Calculated properties

At the DFT (r2SCAN) level, ordered Ta0.5Nb0.5Pd3 (space group Pmm2) shows a reflectivity (450 nm) of 56 %, a reflectivity (550 nm) of 54 %, a reflectivity (633 nm) of 57 % and a reflectivity (650 nm) of 57 %.
According to DFT (r2SCAN), YB2C (space group Pbam) has a reflectivity (450 nm) of 28 %, a reflectivity (550 nm) of 32 %, a reflectivity (633 nm) of 40 % and a reflectivity (650 nm) of 41 %.
At the DFT (r2SCAN) level, Ni5ZnAl4 (space group P4/mmm) shows a reflectivity (450 nm) of 43 %, a reflectivity (550 nm) of 38 %, a reflectivity (633 nm) of 45 % and a reflectivity (650 nm) of 48 %.
At the DFT (r2SCAN) level, VPdAu (space group I4mm) shows a reflectivity (450 nm) of 60 %, a reflectivity (550 nm) of 52 %, a reflectivity (633 nm) of 54 % and a reflectivity (650 nm) of 55 %.